With ensemble Monte Carlo (on r2SCAN's valleys corrected by HSE06), we obtain for ordered Sc$_{0.2}$Ga$_{0.8}$N (Cmc2$_{1}$, orthorhombic) (bands: hse06, direction: fastest, kelvin: 300, field: 100, length: 50) a mean velocity of electrons over their first 50 nm at 100 kV/cm of 1.73 10⁷ cm/s and an electron mobility along the field by Monte Carlo of 1000 cm²/(V s).
With ensemble Monte Carlo (on r2SCAN's valleys corrected by HSE06), we obtain for strontium zinc oxide (SrZnO$_{2}$) (Pnma, orthorhombic) (bands: hse06, direction: fastest, kelvin: 300, field: 100, length: 50) a mean velocity of electrons over their first 50 nm at 100 kV/cm of 0.85 10⁷ cm/s and an electron mobility along the field by Monte Carlo of 140 cm²/(V s).